DFT results

Within PBEsol, TiTaAl4 [Amm2, No. 38] (-3% uniaxial strain along [010]) is found to have an a-axis length of 4.013 angstrom, a b of 3.781 angstrom, a c-axis length of 12.23 angstrom, a calculated density of 6.028 g/cm^3, an average nearest-neighbor distance ⟨dNN⟩ of 2.693 angstrom and a d_min(Ta–first shell) of 2.701 angstrom.
Within PBEsol, hcp Ni [P63/mmc] (spins alternating (0001) planes) is found to have an a-axis length of 2.438 angstrom, a c-axis length of 4.026 angstrom, a calculated density of 9.408 g/cm^3 and an average nearest-neighbor distance ⟨dNN⟩ of 2.438 angstrom. When Ni (α) is measured, the density is 8.9 g/cm³ (293 K). When Ni (α, hcp, P63/mmc) is measured, a = 2.495, c = 4.088 Å (298 K).
Within PBEsol, CrPt2CoO4 [P-1, No. 2] (+0.8% biaxial strain in the (010) plane) is found to have an a-axis length of 2.851 angstrom, a b of 4.864 angstrom, a c-axis length of 6.281 angstrom, a calculated density of 11.17 g/cm^3, an average nearest-neighbor distance ⟨dNN⟩ of 1.938 angstrom and a d_min(Co–first shell) of 1.910 angstrom.
W2MoGeSi5 [Cm, No. 8] (+1% biaxial strain in the (100) plane) was studied in r2SCAN, where its a-axis length equals 12.02 angstrom, its b equals 4.615 angstrom, its c-axis length equals 4.595 angstrom, its calculated density equals 8.971 g/cm^3, its average nearest-neighbor distance ⟨dNN⟩ equals 2.591 angstrom and its d_min(Mo–first shell) equals 2.583 angstrom.